First-principles data

1. T-phase (P42/nmc) HfO2 (101) film with 5 layers of metal ions and vacuum on both sides, Miller indices referred to a 3.6 × 3.6 × 5.2 Å cell, under -3% biaxial strain, clean surfaces: r2SCAN+rVV10 (remark: not checked against measurements; the k-mesh can miss a band edge) energy from the valence band maximum to the vacuum level (average of both surfaces) 7.49 eV, E_ea averaged over the two sides 2.63 eV, calculated band gap (counting any surface states) 4.87 eV
2. free-standing (111) slab of polar orthorhombic (Pca21) Hf0.5Zr0.5O2 with 5 cation layers, c as the polar axis, Hf layers alternating with Zr layers, each surface carrying 1 adsorbed HF per 45 Å²: r2SCAN+rVV10 (remark: the same calculation in HSE06 missed its lab check; sensitive to the arrangement of H; the k-mesh can miss a band edge) E_vac − E_VBM(bulk) at the positive polar surface 7.13 eV, ionization energy from the bulk VBM at the negative polar surface 8.63 eV